LiTaS$_{2}$ (space group P-6m2, #187) by r2SCAN => net spin moment 0.0 Bohr magnetons per atom
Mg2(BO3)F (space group Pnma) by PBE0 => net spin moment 0.0 Bohr magnetons per atom
Ni$_{4}$CuAl$_{3}$ (space group Im-3m, #229) by PBE => net spin moment 0.0 Bohr magnetons per atom
Ru$_{2}$Be (space group Fddd, #70) by LDA => net spin moment 0.0 Bohr magnetons per atom
Ca2SiP4 (space group I-42d) by r2SCAN => net spin moment 0.0 Bohr magnetons per atom
CaLa$_{2}$NiO$_{6}$ (space group Cmc2$_{1}$, #36) by r2SCAN+U => net spin moment 0.4 Bohr magnetons per atom
CuMn$_{2}$O$_{6}$ (space group P-31m, #162) by r2SCAN => net spin moment 0.3 Bohr magnetons per atom
Cs4Ag2F13 (space group Cmmm) by r2SCAN => net spin moment 0.2 Bohr magnetons per atom
C$_{3}$H$_{3}$S$_{2}$I (space group P2$_{1}$/m, #11) by r2SCAN+D4 => net spin moment 0.0 Bohr magnetons per atom
Pb$_{5}$Br$_{4}$F$_{6}$ (space group I4/mmm, #139) by r2SCAN => net spin moment 0.0 Bohr magnetons per atom
AgCrS$_{2}$ (space group Fd-3m, #227) by r2SCAN => net spin moment 0.8 Bohr magnetons per atom
CeCo5As3 (space group Cmcm) by PBE => net spin moment 0.0 Bohr magnetons per atom
Fe2P-type Pt$_{2}$Ge (space group P-62m, #189) by r2SCAN => net spin moment 0.0 Bohr magnetons per atom
ErMo2Al3Si (space group Fmm2) by r2SCAN (remark: 4f moments left out) => net spin moment 0.0 Bohr magnetons per atom
Ba$_{2}$CeO$_{4}$ (space group P2$_{1}$/c, #14) by r2SCAN => net spin moment 0.0 Bohr magnetons per atom
ZnAlPSe (space group Pmc2$_{1}$, #26) by HSE06 => net spin moment 0.0 Bohr magnetons per atom
Na2TeBr6 (space group P-31m) by HSEsol => net spin moment 0.0 Bohr magnetons per atom
AlSbTe (space group Pm, #6) by r2SCANh => net spin moment 0.0 Bohr magnetons per atom
Na$_{5}$LiBi$_{3}$ (space group Ama2, #40) by r2SCAN => net spin moment 0.0 Bohr magnetons per atom
Ba$_{2}$SrCu$_{3}$O$_{6}$ (space group C2/m, #12) by r2SCAN => net spin moment 0.0 Bohr magnetons per atom
TlBI4 (space group I-42m) by r2SCAN => net spin moment 0.0 Bohr magnetons per atom
Li$_{2}$CrO$_{4}$ (space group I-42m, #121) by PBE => net spin moment 0.0 Bohr magnetons per atom
PtPaSe$_{4}$ (space group P2/m, #10) by r2SCAN+rVV10 => net spin moment 0.0 Bohr magnetons per atom
Co$_{6}$PdPt (space group P6$_{3}$/mmc, #194) by r2SCAN => net spin moment 1.5 Bohr magnetons per atom
K$_{2}$AuO (space group Pnnm, #58) by r2SCAN => net spin moment 0.0 Bohr magnetons per atom
Ra$_{3}$As$_{2}$S$_{8}$ (space group C2/c, #15) by r2SCAN => net spin moment 0.0 Bohr magnetons per atom
TlF (space group P2$_{1}$3, #198) by r2SCAN+rVV10 => net spin moment 0.0 Bohr magnetons per atom
LiSrAs (space group P-6m2, #187) by r2SCAN+rVV10 => net spin moment 0.0 Bohr magnetons per atom
layered antiperovskite Li7O2Br3 (space group I4/mmm) by PBE => net spin moment 0.0 Bohr magnetons per atom
TiMnPt (space group P4/nmm, #129) by r2SCAN (remark: the magnetic order is undecided) => net spin moment 0.1 Bohr magnetons per atom
PbO (space group P-42$_{1}$m, #113) by r2SCAN+rVV10 => net spin moment 0.0 Bohr magnetons per atom
YAgSe2 (space group P-3m1) by HSEsol => net spin moment 0.0 Bohr magnetons per atom